Computed values

Formula, Case, Theory, Remark, Result
elementary step HCOOH* → HCO* + OH* over Mo(110) in the presence of 4.5 preadsorbed N(CH3)2 species per nm², 1.12 nm² surface supercell, rev-vdW-DF2, "this method missed its lab check on clean surfaces' barriers; the layer rearranges into a higher form than its reference, and a lower one may exist; any barrier to entering the layer is left out", apparent activation energy relative to the gas-phase reactant -0.49 eV
reaction Ir(Me-amd)(CO)2* → Ir(CO)2* + Me-amd* on Ir(111) precovered with 11.2 Al per nm², "1.61 nm² cell, Me-amd: N,N'-dimethylacetamidinate", optB88-vdW//rev-vdW-DF2, the same calculation in rev-vdW-DF2 missed its lab check on clean surfaces' barriers; the surface itself rearranges; the search may have missed a lower arrangement of the layer, apparent activation energy relative to the gas-phase reactant -4.06 eV
the reaction N2H4* → NH2NH* + H* on Rh(111) precovered with 1.9 (MeCp) per nm², 1.57 nm² cell, rev-vdW-DF2, this method missed its lab check on clean surfaces' barriers; any barrier to entering the layer is left out, apparent activation energy relative to the gas-phase reactant -0.43 eV
reaction Ru(PhEt)(chd)* → Ru(cyclo[CH2CHCHCHCHCH])(PhEt)* + H* on Ru(10-15) precovered with 5.9 O per nm², "1.69 nm² cell, PhEt: ethylbenzene, chd: 1,3-cyclohexadiene", optB88-vdW//rev-vdW-DF2, "the same calculation in rev-vdW-DF2 missed its lab check on clean surfaces' barriers; the layer rearranges into a higher form than its reference, and a lower one may exist; the search may have missed a lower arrangement of the layer", apparent activation energy relative to the gas-phase reactant -3.18 eV; difference in gas-referenced transition-state energy between the covered and clean surfaces (covered − clean) 1.88 eV